First-principles data

| compound | space group | case | method | remark | result |
|---|---|---|---|---|---|
| GaN (wurtzite), Li content 12.5% and Si content 25% of cation sites | - | cell and ions relaxed to zero stress, single Ga<sub>30</sub>Si<sub>12</sub>Li<sub>6</sub>N<sub>48</sub> SQS cell | DFT (PBEsol) | not checked against measurements | static permittivity perpendicular to c (at fixed strain) 10.12; static permittivity along c (at fixed strain) 11.19 |
| initially bare Si(100), with buckled dimers (p(2×2)), after adding 13.5 F per nm² | - | one impact of a neutral 25 eV Ar atom, incident along the normal, aimed at a point 0.1 Å from the highest Si atom, on a line that passes 1.30 Å from F 0.8 Å above the top and 1.50 Å from F 0.6 Å above the top, slab at 0 K | r²SCAN+rVV10 on r²SCAN geometries | not checked against measurements; one trajectory, not a mean | lasting energy change (of the relaxed slab and whatever left it, at rest, over the untouched slab and the free projectile) 2.34 eV |
| (111) surface of iridium with 25% of its fcc hollows occupied by oxygen in a 2×2 superstructure | - | C atom (bonded to 3 H and N; C-N 1.46 Å; one of 2 alike) of intact adsorbed SiMe2(NMe2)2, adsorbate coverage of 0.98 per nm² | r²SCAN on r²SCAN+rVV10 geometries | - | Bader charge of C (ground state) 0.30 e; Bader charge of C (with the core hole, counting its charge) -0.74 e; adsorbate's gain of Bader electrons with the core hole (which overstates the charge transfer) 0.46 |
| two CsCl-type RuAl(110) electrodes joined by 7.9 B atoms per nm² | - | bottom-up layer sequence, 0° between close-packed rows | DFT (r2SCAN) | this method missed its lab check; an idealized interface; it has moments that may be an artifact | work of separation (at the weakest cut) 4.52 J/m² |
| ZrO<sub>2</sub> | Pca2<sub>1</sub> | K dopant on a Zr site | DD-RSH-CAM | - | transition level above valence band (0/-1) 1.83 eV; transition level below conduction band (0/-1) 4.63 eV; transition level above valence band (-1/-3) 2.30 eV; transition level below conduction band (-1/-3) 4.16 eV |
| three-N-backed Al dangling-bond trap near Si<sub>3</sub>N<sub>4</sub> on polar-face Al<sub>0.25</sub>Ga<sub>0.75</sub>N | - | 0.7 Å into the Al0.25Ga0.75N from interface 1, the metal face, (0001), of Al0.25Ga0.75N against Si3N4, total charge 0, reaction: Al• + H2 → Al-H + H | HISS + transition-state theory with a kT/h prefactor | one path at one site in one model; the H2 is bound to the site; the released atom ends up bonded, not free; not checked against measurements | log10 of the zero-point-corrected forward rate per second (at 125 °C) 7.2; log10 of the zero-point-corrected forward rate per second (at 400 °C) 9.8; log10 of the zero-point-corrected reverse rate per second (at 125 °C) -1.9; log10 of the zero-point-corrected reverse rate per second (at 400 °C) 4.4 |
| reaction SnFCl<sub>3</sub>(g) → SnFCl<sub>2</sub>(g) + Cl(g) | - | - | PBE0-D3(BJ)//ωB97X-D3(BJ) | not checked against measurements | bond dissociation energy at 0 K 3.49 eV |
| β-Si<sub>3</sub>N<sub>4</sub> | P6<sub>3</sub>/m | Gd dopant on a Si site, μ<sub>i</sub> = μ<sub>i</sub>(pure element) for every species | r²SCAN with HSE06 band edges | not converged with the cell's size; the guest's 4f shell is frozen; not checked against measurements | formation energy with Fermi level in mid gap 2.29 eV; most stable charge with Fermi level in mid gap -1 e |
| CaCdPb | P-62m | DFT-r2SCAN optimised crystal structure | hybrid DFT (HSE06) | - | ballistic conductance per area (across the (0001) plane) 0.0974 ×10¹⁵ S/m²; ballistic conductance per area (across the (10-10) plane) 0.125 ×10¹⁵ S/m²; ballistic conductance per area (across the (11-20) plane) 0.125 ×10¹⁵ S/m²; ballistic conductance per area (across the (10-11) plane) 0.115 ×10¹⁵ S/m² |
| 4H-SiC | P63mc | C on Si's site next to a vacancy of Si, 4H polytype, charge -3, spin 1/2, on the hexagonal site of Si and the quasi-cubic site of Si, about Cs symmetry, nucleus: Si with 4 C at 1.86 to 1.92 Å, 1.88 Å from the atom with the most spin, mean of 2 alike | hybrid DFT (HSE06) | - | net spin on the atom (in its Voronoi cell) 0.007 electrons; net s spin on the atom (in its PAW sphere) -0.004 electrons; net p spin on the atom (in its PAW sphere) -0.010 electrons; net d spin on the atom (in its PAW sphere) 0.010 electrons |
| H<sub>2</sub>S on bare t-W<sub>2</sub>N(001) (β-Mo<sub>2</sub>N structure type) | - | coverage 0.68 per nm², reacted: split into S (on W) and 2 × H (on W), 2 S-H bonds opened | vdW-DF2 | the same calculation in r2SCAN+rVV10 missed its lab check; the product may have another structure in this method; the clean slab may have lower forms; the surface is metastable, as it has a lower form; other products may be lower | reactive adsorption energy from the gas (negative if exothermic) -3.21 eV |
| (2,4-dimethylpentadienyl)(ethylcyclopentadienyl)ruthenium adsorbed on hydroxylated monoclinic HfO2(-111), with 2.3 terminal OH and 2.3 bridging OH per nm² | - | coverage 0.76 × 10¹⁴ cm⁻², molecular state | r²SCAN+rVV10 | - | net Bader charge on the adsorbate 0.04 e; vacuum level shift on adsorption -0.77 eV |
| W | Im-3m | in shear on (110) along [1-10], other stresses relaxed | DFT (r2SCAN) | - | distance between the W-W neighbours that the load stretches most (at 0% shear strain) 3.167 Å; distance between the W-W neighbours that the load stretches most (at 1.4% shear strain) 3.189 Å; distance between the W-W neighbours that the load stretches most (at 3.5% shear strain) 3.224 Å; distance between the W-W neighbours that the load stretches most (at 7% shear strain) 3.285 Å; distance between the W-W neighbours that the load stretches most (at 10.5% shear strain) 3.349 Å; distance between the W-W neighbours that the load stretches most (at 14% shear strain) 3.416 Å |
| reaction of TiI₄ with SiH₄ to form Ti(SiH₃)I₃ and HI in the gas phase | - | - | r²SCAN-D4//ωB97X-D3(BJ) | not checked against measurements | reaction enthalpy at 298 K 167.9 kJ/mol |
| cyclo[CH(O)CHCHCHCH]* + O* → cyclo[CCHCH(O)CHCH]* + OH* on Ru(10-11) | - | - | rev-vdW-DF2 | not checked against measurements | reaction energy (each species adsorbed separately) 0.54 eV |
| Si-terminated tetragonal WSi<sub>2</sub>(112) surface with one Si atom at 0.5 Å depth replaced by Pt | - | - | rev-vdW-DF2 | - | height of Pt above the clean surface's top atoms -0.15 Å; displacement of Pt from the lattice site 0.38 Å; distance from Pt to the nearest Si 2.37 Å; distance from Pt to the nearest W 2.79 Å; Bader charge of Pt -1.10 e; largest displacement of a host atom 0.35 Å |